First-principles data

Hf3AsN3 in C2/m by HSE → theoretical band gap 0.84 eV
NaHgAs7O18 in R3m by HSE → theoretical band gap 4.04 eV
Ag10Ru(PO4)4F in C2 by r²SCANh → theoretical band gap 1.59 eV
RbBaSrYTi4O12 in P2/c by HSE → theoretical band gap 5.89 eV
Cu3WO6 in Pa-3 by HSE → theoretical band gap 3.51 eV
NaBC7 in Pm by r²SCAN → theoretical band gap 0.00 eV
Zn10Ti19O48 in C2 by HSE → theoretical band gap 4.16 eV
Er3Zn4Si4 in C2/m by GGA-PBEsol (remark: 4f levels left out) → theoretical band gap 0.00 eV
K2ZnZrSe3S in Cm by DD-r²SCANH with spin-orbit coupling → theoretical band gap 1.73 eV
monoclinic LaTaO4 by G0W0 with spin-orbit coupling → theoretical band gap 5.45 eV
LiNbSeS in P6_3mc, start: r²SCAN by GW (G0W0@r²SCAN) → theoretical band gap 1.14 eV
Rb3VO4 in P2_13 by HSE → theoretical band gap 5.68 eV